Al_Ni at the asymmetric Σ75 (3 -4 0)/(2 -11 10) GB (θ = 52.2°) in CsCl-structured NiAl, antisites at 1.63 at./nm² in the lowest-energy distribution found; PBEsol (remark: not checked against measurements; a lower structure may exist); segregation energy averaged over the antisite atoms (from a substitutional site in bulk NiAl, negative = favourable) -1.65 eV